ScZr2Bi (Cmcm), (001) surface, 8.5 Å film
functional: PBEsol
surface energy per unit area: 1.5 J m⁻²

Ge$_2$C (#141), (110) face, 11.0 Å slab
functional: MACE-MPA-0 (machine-learned potential)
surface energy per unit area: 1.3 J m⁻²